ordered Mg0.5Zn0.5La (P4/mmm) / r2SCAN / volume 28.9 Å3/atom
Zn3IrTi4 (P4/mmm) / PBEsol / elastic stiffness constant C33 170.7 GPa / elastic stiffness constant C44 77.13 GPa / νH 0.358 / polycrystalline longitudinal sound velocity 5.143 km/s / polycrystalline shear wave velocity 2.422 km/s / Debye temperature from elastic constants 330.3 K
ZnPdLa2As2O2 (P-4m2), under biaxial strain of +0.8% in the (110) plane / HSE06 / volume 19.0 Å3/atom
Zr3N2 (R-3m), under 1.5 GPa pressure / PET-OMat-S (machine-learned potential) (remark: without LO-TO splitting) / maximum zone-center phonon frequency (no LO-TO splitting) 463 cm^-1
lithium hexafluorotantalate (LiTaF6) (Fm-3m) / N12-SX / calculated band gap 8.63 eV
PdAg (C2/m) / PBEsol / density of electronic states g(E) within roughly 0.2 eV on either side of the Fermi level 0.578 states/eV per atom / ⟨vF⟩ 4.343 10⁵ m/s
MgZn2S2Se (Imm2) / LDA / average electron effective mass 0.16 m_0
Bi2Sb2SSeTe4 (Cm) / rVV10 / heat of formation -0.22 eV atom⁻¹
Cu5Sc (F-43m) / vdW-DF3-opt2 / heat of formation -0.19 eV atom⁻¹
CaSn2S3 (I4/mmm) / PBEsol / isotropic shear modulus μ (Hill approximation) 32.45 GPa / aggregate Young's modulus Y (VRH) 82.63 GPa / elastic stiffness constant C11 107.6 GPa / elastic stiffness constant C12 58.37 GPa / elastic stiffness constant C13 17.95 GPa / elastic stiffness constant C33 142.6 GPa
Ru4AlTa (F-43m) / r2SCAN / crystal density 11.26 g/cm³ / average nearest-neighbour interatomic distance 2.651 Å / a 7.121 Å / avg. NN distance at the Ru site (6 neighbors) 2.518 Å
Ag2H6P2IBr (Pm) / PBEsol / average electron effective mass 0.30 m_0
InBAl3Sb5 (Imm2) / r2SCAN+SOC (remark: doubtful: the gap is so narrow that the bands may be crossed or inverted) / calculated direct band gap 0.025 eV
Ga3PAsSb (C222) / PBEsol (remark: doubtful: the gap is so narrow that the bands may be inverted) / average electron effective mass 0.03 m_0
ordered Ag2In0.5Ga0.5O4 (I-4) / MACE-MPA-0 (machine-learned potential) / volume 12.1 Å3/atom
RuTi2Si2 (Immm), +1.6% biaxial (001) strain at constant perpendicular cell length / r2SCAN / density of electronic states g(E) within roughly 0.2 eV on either side of the Fermi level 0.665 states/eV per atom / energy relative to the unstrained structure 11.41 meV atom⁻¹ / mean in-plane stress (negative in compression) 7.465 GPa
ordered SnSi1.5Ge0.5C2 (P3m1) / PBEsol / heat of formation 0.46 eV atom⁻¹
NiCo2Fe3 (P2/m) / PBEsol / density of electronic states g(E) within roughly 0.4 eV on either side of the Fermi level 0.971 states/eV per atom / spin polarization ratio near the Fermi energy -60.16 % / max. atomic spin moment ms 2.694 Bohr magnetons
Y4CNO2 (I4/mmm) / PBEsol / frequency of the lowest Γ-point optical mode (negative values denote imaginary frequencies) 176.3 cm^-1 / ρph(300 K) in the ab plane 20.96 μΩ-cm / c-axis resistivity due to electron-phonon scattering at 300 K 22.16 μΩ-cm / dimensionless electron–phonon coupling λel-ph 0.312 / electronic mean free path ℓ at 300 K 10.40 nm
silver(II) hexafluoroantimonate (AgSb2F12) (P-1) / LDA (remark: doubtful: it includes the strain energy of another functional's geometry) / heat of formation -2.20 eV atom⁻¹
Ba2SbZnN (P4/mmm) / optB88-vdW / B0 45 GPa
Al3YO6 (R3), +1.5% strain applied along the [0001] axis / BLYP / volume 10.3 Å3/atom
MoTi3Ge2 (P2/m) / PBEsol / volume 15.1 Å3/atom
MnNb2Hf (Immm) / RPA@r2SCAN / heat of formation -0.05 eV atom⁻¹